According to HSE06 hybrid DFT, a (100)-oriented CsPb<sub>2</sub>Cl<sub>5</sub> surface [Immm, #71] (6.5 Å thick layer) has an electron affinity of 2.72 eV.
At the r2SCAN+SOC level, the (001) surface of PbClBr [Pnma] (13.7 Å film) (remark: doubtful: it includes the strain energy of another functional's geometry) shows a γ<sub>surf</sub> of 0.17 J m⁻².